Simulation summary

HSE06 run on ordered YGa1.5Al1.5 (R-3m, no. 166), neutral Y antisite on the Al site (Y_Al), 32-atom cell, chemical potentials of the pure elements (remark: doubtful: it includes the strain energy of another functional's geometry) finished: defect formation energy = 1.01 eV
OFR2 run on intermetallic MgYAu2 (Fm-3m, no. 225), Au-site In (In_Au), substituted fraction x = 1/16 finished: density of states within about 0.4 eV of the Fermi level = 0.516 states/eV per atom
optB86b-vdW run on discandium carbide (P-3m1, no. 164) finished: density of states within about 0.4 eV of the Fermi level = 0.850 states/eV per atom
PBEsol run on cesium tetrafluoroantimonate(100) surface (C2, no. 5), thickness t = 3.8 Å finished: calculated smallest direct gap = 4.578 eV
PBEsol run on In3Ga4P5As2 (Cm, no. 8), neutral P antisite on the In site (P_In) (site 3 of 3), 42-atom supercell (remark: doubtful: it relaxed to a cell whose proportions differ from the given one's by over 8%) finished: net spin moment of the cell = 0.222 μB, largest spin moment on one atom = 0.064 μB
r²SCAN run on Mg2AgInSe4 (magnesium silver indium selenide) (Cm, no. 8), Ag-site Cu (Cu_Ag), substituted fraction x = 1/4 finished: calculated widest gap near the Fermi level = 0.327 eV, calculated gap between filled and empty levels = 0.327 eV
rev-vdW-DF2 run on ordered Cd0.8Hg0.2Te (I-4m2, no. 119) finished: hole mass (harmonic mean over directions) = 0.080 m_e
rVV10 run on NbTi2Mo2S10 (niobium titanium molybdenum sulfide) (Cm, no. 8), 2D sheet, 1-layer finished: cleavage energy = 0.47 J/m²